Compound & Space group & Theory & Result \\
\hline
GaIrFeV & F$\bar{4}$3m & r2SCAN meta-GGA & log-log slope of magnetic moment versus volume 1.61; bulk modulus B 212 GPa \\
NiY$_4$B$_{14}$ & P4/mnc & r2SCAN meta-GGA & modulus of rigidity (G) 163 GPa; tensile modulus 379 GPa; Poisson's ratio 0.16; theoretical density 4.80 g/cm^3; bulk modulus B 187 GPa; Ranganathan–Ostoja-Starzewski anisotropy index 0.08 \\
batisite (Ti$_2$BaNa$_2$Si$_4$O$_{14}$) & Ima2 & r2SCAN meta-GGA & DOS effective mass m$_d$* of the conduction band 14 mₑ; N$_c$ at 300 K 1.4e+21 per cm³; energy separation to the next conduction band 0.00 eV; m$_h$* 2.3 mₑ; density-of-states mass m$_d$* for holes 2.5 mₑ; valence band effective density of states N$_v$ at 300 K 1e+20 per cm³ \\
UNa$_2$O$_4$ & Cmmm & r2SCAN meta-GGA & shortest U–O bond length 1.94 Å; shortest Na–O bond length 2.45 Å \\
Sc$_2$La$_3$S$_7$ & C2/m & r2SCAN meta-GGA & plasma frequency 1.86 eV; root-mean-square Fermi velocity 4.79 ×10⁵ m/s; bulk resistivity × electron mean free path 68.8 ×10⁻¹⁶ Ω m²; lowest free-carrier plasma energy 0.71 eV; maximum plasma energy ħω_p 2.82 eV; ρλ product along the best axis 31.2 ×10⁻¹⁶ Ω m² \\
Fe$_4$PaP$_{12}$ & Im$\bar{3}$ & r2SCAN meta-GGA & DOS effective mass m$_d$* of the conduction band 5.8 mₑ; N$_c$ at 300 K 3.5e+20 per cm³; separation between the lowest conduction band and the next one of the same spin 0.00 eV; energy of the opposite-spin conduction band minimum above the CBM 0.14 eV; m$_h$* 2.4 mₑ; density-of-states mass m$_d$* for holes 1.7 mₑ \\
C5H5AgN2O4 & C2/c & r²SCAN+rVV10 & hole eff. mass (b direction) 17 mₑ \\
CrIrPd2 & P4/mmm & r2SCAN meta-GGA & electron occupation of the 3d subshell per chromium atom 4.9; occupied Cr 3d band center relative to the Fermi level -2.18 eV; electron occupation of the 5d subshell per iridium atom 8.0; occupied Ir 5d band center relative to the Fermi level -2.74 eV; electron occupation of the 4d subshell per palladium atom 9.2; occupied Pd 4d band center relative to the Fermi level -3.46 eV \\
LaNiPt4 & P6/mmm & r2SCAN meta-GGA & mean atomic volume 17.8 Å3/atom \\
CrCaKCl$_6$ & P$\bar{3}$1c & HSE06 hybrid DFT & highest Cr on-site moment magnitude within atom-centered spheres 2.77 μB \\
GaZrHf & Fmmm & r2SCAN meta-GGA & plasma frequency 3.89 eV; root-mean-square Fermi velocity 3.74 ×10⁵ m/s; bulk resistivity × electron mean free path 13.3 ×10⁻¹⁶ Ω m²; lowest free-carrier plasma energy 3.02 eV; maximum plasma energy ħω_p 4.94 eV; ρλ product along the best axis 9.16 ×10⁻¹⁶ Ω m² \\
Sn4SbP2 & R-3m & r²SCAN+rVV10 & width of the energy range where the principal components of Re ε differ in sign 0.00 eV; average interband contribution to Im(ε) in the 800–2500 nm range 66 \\
Rh3Zn2Si & Cmmm & r2SCAN meta-GGA & electronic DOS at the Fermi energy 0.22 per eV per atom \\
NH$_5$GaBP$_2$O$_9$ & P2$_1$/c & r²SCAN shifted to the HSE06 gap & optical absorption edge at 1 μm⁻¹ (direct transitions only) 7.78 eV; calculated onset–gap separation (E$_{onset}$ − E$_{gap}$) 0.85 eV; optical absorption edge at 10 μm⁻¹ (direct transitions only) 8.59 eV; direct absorption coefficient at 589 nm 0.00 per μm; photovoltaic efficiency limit of a 0.5 μm film from direct optical transitions 0.0 % \\
NiMgBr$_4$ & R$\bar{3}$m & r²SCAN+U+rVV10 & DOS effective mass m$_d$* of the conduction band 7.2 mₑ; N$_c$ at 300 K 4.8e+20 per cm³; separation between the lowest conduction band and the next one of the same spin 0.06 eV; energy of the opposite-spin conduction band minimum above the CBM 2.25 eV; m$_h$* 2.4 mₑ; density-of-states mass m$_d$* for holes 4.9 mₑ \\
Zn6GaAl5 & Cmmm & r2SCAN meta-GGA & elastic constant C$_{11}$ 167 GPa; elastic constant C$_{12}$ 52.2 GPa; elastic constant C$_{13}$ 46.4 GPa; elastic constant C$_{22}$ 168 GPa; elastic constant C$_{23}$ 46.2 GPa; elastic constant C$_{33}$ 158 GPa \\